Computed values

Task: estimate the r2SCAN result for orthorhombic Mg$_3$InSc$_4$Ni$_2$ (space group #38) (remark: doubtful: the cell and its end members may not have kept one structure).
Answer: energy relative to the composition-weighted average of Mg$_2$Sc$_2$Ni and In$_2$Sc$_2$Ni in their I4/mmm forms -56.75 meV per atom